DFT results

Mn₂SrF₆ (#162) | a test of r2SCAN+U's magnetic order (no splitting calculated) (remark: not an altermagnet) | HSE06 mean altermagnetic band splitting: 0.000 eV